| Crystal | Symmetry | Method | Magnetic moment per atom [μB/atom] |
|---|---|---|---|
| NpBiO | P4/nmm | r²SCAN | 0.00 |
| Sc2CF2 | P-3m1 | r²SCAN | 0.00 |
| KCaSb | P4/nmm | r2SCAN+rVV10 | 0.00 |
| Sn5Nb2 | C2/m | r2SCAN+rVV10 | 0.00 |